Crystal	Symmetry	Case	Functional	Calculated min. direct gap [eV]
ordered Mg0.25Hg0.5Zn0.25Se	No. 160	-	HSE06	0.940
In1 Lu1 O8 W2	No. 164	-	PBEsol	3.708
Al1 As6 Ga2 In3	No. 156	-	HSE12s	0.815
ordered In0.5Al0.5As0.5Sb0.5	No. 25	-	M06-SX	0.890
ordered TiSi0.5Ge0.5O4	No. 119	in the Hf2SiGeO8 lattice	HISS	4.659
B1 Cu2 Ga1 S4	No. 82	ε = +4.5% along [100], all other strain components zero	r2SCAN	1.914
Ag1 S4 Sr2 Y1	No. 10	in the Sr2YAgSe4 lattice	HSE06	2.697
O1 Po2 Rb6	No. 164	-	r2SCAN	1.514